Simulation summary

Within SCAN, a fluorine dopant on an oxygen site (next to 3 Ir) in MoIr₃O₈ [R3̄, no. 148] (1 out of 16) (remark: doubtful: it includes the strain energy of another functional's geometry) is found to have a substitution energy of 0.17 eV. Within PBEsol, Nb substituting for Y in YScO3 [Pnma] (12.5% Nb) is found to have a calculated widest gap near the Fermi level of 3.319 eV and a calculated gap between filled and empty levels of 0.374 eV. Experiment gives YScO3 (amorphous) a band gap of 6.0 eV (film). The (10-11) surface of Pt3Ag2 [R-3m] (9.6 Å film) was studied in r2SCAN, where its surface energy equals 1.64 J/m². Within vdW-DF2, neutral antisite tellurium on the selenium sublattice in Cd₄MnSe₄Te [I4̄, no. 82] (pure-element reservoirs, 30-atom supercell) (remark: doubtful: it includes the strain energy of another functional's geometry) is found to have a formation energy of 0.78 eV. A tin dopant on a gallium site (next to 1 As and 3 Sb) in ordered GaAs₀.₅Sb₀.₅ [Pmn2₁, no. 31] (1 out of 16) was studied in PET-OMat-S+D3(BJ) (machine-learned potential), where its substitution energy equals 0.65 eV. RbH4VO2F4 [C2/c] was studied in r2SCAN+D3(BJ), where its largest spin moment on one atom equals 1.626 μB. Within PBEsol, a lead dopant on a gallium site in Sr₂ScGaO₅ [Cm, no. 8] (1 out of 4) (remark: doubtful: it relaxed to a cell whose proportions differ from the given one's by over 8%) is found to have a net spin moment of the cell of 1 μB and a largest spin moment on one atom of 0.168 μB. The (112̄0) facet of Mn₂FeCo [R3m, no. 160] (6.1 Å thick layer) was studied in r2SCAN (remark: doubtful), where its work function equals 3.75 eV. A germanium dopant on an antimony site (site 1 of 3) in In₂Al₂PSb₃ [Pm, no. 6] (1 out of 12) was studied in r2SCAN+SOC (remark: doubtful), where its substitution energy equals 0.53 eV. Within vdW-DF2, the (11-20) surface of Ti3NiS6 [R-3] (5.8 Å film) is found to have an electron affinity of 5.42 eV. The (110) facet of CoPt₃ [P4/mmm, no. 123] (7.7 Å thick layer) was studied in r2SCAN (remark: doubtful), where its density of states within about 0.2 eV of the Fermi level equals 0.909 states/eV per atom. A two-dimensional structure of HfZr₂S₃Se₃ was studied in LDA, where its electron affinity equals 5.39 eV.